DFT results

With GGA-PBE, we obtain for a (100) film of W3Ge2Si4 (about 12 Å thick ({112} on the underlying tetragonal axes), with V for the outermost Si) a calculated VBM–CBM gap of 0.00 eV.
With GGA-PBE, we obtain for the point defect Si(Sb) (next to 4 Bi, 2 Sb and 6 Yb) in YbBiSb (Amm2, orthorhombic) (1-in-12 replacement) a lattice constant a of 4.486 Å, a unit-cell parameter b of 4.574 Å, a cell length c of 16.72 Å, a ⟨d⟩ from the doped site to its 12 NNs of 3.442 Å and a volume change per atom of -0.945 %.
Calculations on the Li2PdH4 (101) surface (I4/mmm, tetragonal) (11.0 Å thick layer) with SCAN yield a VBM depth below vacuum of 5.72 eV.
With rVV10, we obtain for VMoO5 (P4/n) an enthalpy of formation of -2.30 eV atom⁻¹.
Calculations on zinc-blende GaAs (F-43m) with PBEsol+D3 yield a bulk modulus B_0 of 74 GPa. Experiment gives it a bulk modulus of 74.8 GPa (single crystal, 300 K, from single-crystal elastic constants).
With SevenNet-0 (machine-learned potential), we obtain for the (111) surface of Li2O (Fm-3m) (5.3 Å film) a surface energy γ of 0.48 J/m2.
With GGA-PBEsol, we obtain for the point defect Va(Te)^× in altaite (PbTe) (32-atom supercell, Te-rich conditions) a defect formation energy of 2.05 eV.
Calculations on the NaInS2 (11-20) surface (R-3m, rhombohedral) (7.6 Å thick layer) with GGA-PBEsol yield a calculated VBM–CBM gap of 2.28 eV. When bulk NaInS2 (R-3m) is measured, the band gap is 2.3 eV.